Simulation summary

compound, symmetry, system, functional, remark, result, lab value
SrCaSn, F-43m, "(110) face, 13.6 Å film", HSE, -, mean distance to the nearest neighbour 3.303 Å; distance between the film's outermost nuclei 11.22 Å; shortest distance between two atoms 3.217 Å, -
Au₅Zn₂Ga₂, C2/m, "(110) face, 7.8 Å film", r²SCAN, -, density of states within about 0.2 eV of the Fermi level 0.305 states/eV per atom, -
η-AuSn₄, Ccce, -, BEEF-vdW, doubtful: it includes the strain energy of another functional's geometry, energy of formation -0.01 eV/atom, "AuSn4 (phase not stated): formation enthalpy -9.25 kcal/mol, or -0.0802 eV/atom (298.15 K)"
SrPo, Fm-3m, "(001) surface, 10.1 Å film", HISS+SOC, -, ionization energy 4.17 eV, -
HfNbTi₂C₄, Cm, "(010) face, 7.8 Å film", HSE, -, computed band gap 0.00 eV, -
MnFeS₂, P-4m2, "sheet, 4 layers", r2SCAN+D3(BJ), doubtful, work function 5.26 eV, -
ScAl2N3, P3m1, "neutral N vacancy (site 4 of 6), 48-atom cell", HSE, -, computed widest gap near the Fermi level 1.666 eV; computed gap between filled and empty levels 0.000 eV, -
CeSiO₄, I4₁/amd, "(100) face, 10.5 Å film", HSE, -, computed smallest direct gap 3.095 eV, -
CaBi₂O₄, C2/m, "(001) face, 18.3 Å film", OFR2, -, ionization energy 5.52 eV, -
RbSr₂TaO₅, Immm, "(010) face, 12.5 Å film", r²SCAN, -, electron affinity 2.56 eV, -
Ti₃Pt₂NiGe₃, P3m1, "neutral vacant Ge site (next to 4 Pt), 36-atom cell, from the pure elements", GGA-PBEsol, -, defect formation energy 4.09 eV, -
orthorhombic La₂CoO₄, -, -, GGA-PBEsol, doubtful, energy of formation -2.69 eV/atom, -
Y₃Ni₇Ge₄, C2/m, "neutral vacant Y site (site 2 of 2), 28-atom cell", LDA, -, density of states within about 0.4 eV of the Fermi level 0.702 states/eV per atom, -
Hf6ZnSn2, P-62m, "(10-10) surface, 19.8 Å film", HSE, doubtful: it includes the strain energy of another functional's geometry, surface energy 1.98 J/m2, -
TeO₂, Fdd2, "(010) face, 10.6 Å film", r2SCAN+D4, -, electron affinity 2.57 eV, -
PdNiIn4, Fmmm, "neutral In interstitial, 24-atom cell, from the pure elements", r²SCAN, -, defect formation energy 1.52 eV, -